Calculated properties

Compound & Space group & Case & Theory & Calculated energy gap [eV] & measured \\
\hline
rhombohedral InGa3AsSb3 & No. 160 & - & HISS & 0.00 & - \\
monoclinic In5Sn2Bi4 & No. 10 & - & HSE06 hybrid DFT & 0.00 & - \\
CaSn2 & - & (10-10) film, ~12 Å thick & DFT-LDA & 0.00 & - \\
NiZn2Al6 & P-62m & (10-10) surface, 11.9 Å film & DFT (PBEsol) & 0.00 & - \\
MgY3Ir2RhZn2 & Amm2 & (010) surface, 6.2 Å film & r2SCAN+SOC & 0.00 & - \\
tetragonal RbMgBi (100) & No. 129 & 12.4 Å thin film & HSE06 hybrid DFT & 0.78 & - \\
ThPtAl & P-62m & (10-10) surface, 6.2 Å film & r2SCAN+SOC & 0.00 & - \\
orthorhombic Ca2GeS4 (001) & No. 70 & 11.3 Å thin film & DFT (PBEsol) & 2.03 & - \\
hexagonal RbAlPH & No. 186 & - & HLE17 & 3.34 & - \\
tetragonal Sr4IrAu & No. 123 & - & HSE06 hybrid DFT & 0.00 & - \\
ZrNb2Mo2 & - & (001) film, about 9 Å thick (on the ordered crystal's own axes) & r2SCAN meta-GGA & 0.00 & - \\
rhombohedral Hg2Zn3Se4Te & No. 160 & - & r2SCAN+D4 & 0.19 & - \\
cubic ScHfCuGa & No. 216 & - & vdW-DF & 0.00 & - \\
SiGeS2 & C2 & - & evGW0@r2SCAN & 1.21 & - \\
orthorhombic OsOCl2 & No. 71 & - & r2SCAN+D3(BJ) & 0.00 & - \\
monoclinic Pb3STe2 & No. 12 & - & TPSSh & 0.96 & - \\
Mg3La2Pd2 & - & (100) film, approximately 14 Å thick, indexed in the unit cell of the ordered structure & DFT (PBEsol) & 0.00 & - \\
Ta2MoMn & P4/mmm & (110) surface, 8.8 Å film & HSE06 hybrid DFT & 0.00 & - \\
hexagonal LiCo6Ge6 (10-11) & No. 191 & 3.7 Å thin film & SOGGA & 0.00 & - \\
triclinic CuNbO3 (010) & No. 2 & 18.0 Å thin film & r2SCAN+D3(BJ)-ATM & 1.18 & bulk CuNbO3 (phase not stated): band gap = 2.0 eV (approximate) \\
tetragonal Ti5Ni3 & No. 123 & - & HSE06 hybrid DFT & 0.00 & - \\
alpha-AgVO3 & C2/c & (001) surface, 7.9 Å film & HISS & 3.74 & - \\
BaSrTl4O4 & P2/m & - & r2SCAN+D3(BJ) & 1.71 & - \\
tetragonal TbAu2Si2 (100) & No. 139 & 6.4 Å thin film & HSE06 hybrid DFT & 0.00 & - \\
wurtzite-derived Mg2SbN3 & Cmc21 & - & PBEsol+D3(BJ) & 1.65 & - \\
Li2CdGeS4 & Fmm2 & - & r2SCAN meta-GGA & 2.76 & Li2CdGeS4 (Pmn21): band gap = 3.15 eV \\
trigonal Li2CeN2 & No. 164 & - & HSE06 hybrid DFT & 2.80 & - \\
tetragonal Hf3RhCu2 (110) & No. 123 & 9.2 Å thin film & HSE06 hybrid DFT & 0.00 & - \\
hexagonal EuCdPb & No. 186 & - & HSEsol & 0.00 & - \\
Pt2PdSn6 & P-3m1 & (10-10) surface, 7.9 Å film & DFT-LDA & 0.00 & - \\
tetragonal TiTaWAl (110) & No. 99 & 9.2 Å thin film & DFT (PBEsol) & 0.00 & - \\
hexagonal Au2InBi & No. 187 & - & HSE06 hybrid DFT & 0.00 & - \\